{"formula": "Mo₃VSeTe₇", "sg": "P3m1, trigonal", "case": "bismuth at the tellurium position (site 6 of 7), substitution level 1/21", "xc": "rVV10", "theoretical highest occupied to lowest unoccupied eigenvalue gap [eV]": 0.000}
{"formula": "Zn₂SeMoO₇", "sg": "P2₁, monoclinic", "case": "arsenic at the oxygen position (site 6 of 7), substitution level 1/28", "xc": "DFT-LDA", "theoretical highest occupied to lowest unoccupied eigenvalue gap [eV]": 0.628}
{"formula": "Cs₆Na₂Pb₇Sb", "sg": "Cm, monoclinic", "case": "middle dopant–dopant configuration", "xc": "rVV10", "theoretical highest occupied to lowest unoccupied eigenvalue gap [eV]": 0.151}
{"formula": "SrBiAsO5", "sg": "P-1", "case": "Cl substituting for O (site 5 of 5), 1 in 30", "xc": "HSE06 hybrid DFT", "theoretical highest occupied to lowest unoccupied eigenvalue gap [eV]": 1.953, "net spin magnetization integrated over the cell [μB]": 1, "largest single-site spin moment (m_max) [μB]": 0.159}
{"formula": "In₆P₄AsSb", "sg": "P3m1, trigonal", "xc": "r2SCAN meta-GGA", "theoretical highest occupied to lowest unoccupied eigenvalue gap [eV]": 0.000}
{"formula": "RbCd₄P₂As", "sg": "R3̄m, rhombohedral", "xc": "SG4", "theoretical highest occupied to lowest unoccupied eigenvalue gap [eV]": 0.000}
{"formula": "cuprite (dicopper oxide)", "case": "germanium at the copper position, x_Ge = 6.25%", "xc": "HSE12", "theoretical highest occupied to lowest unoccupied eigenvalue gap [eV]": 0.000}
{"formula": "In₅Ga₂P₂As₅", "sg": "Cm, monoclinic", "case": "sulfur at the phosphorus position (next to 1 Ga and 3 In), substitution level 1/6", "xc": "r2SCAN meta-GGA", "theoretical highest occupied to lowest unoccupied eigenvalue gap [eV]": 0.000}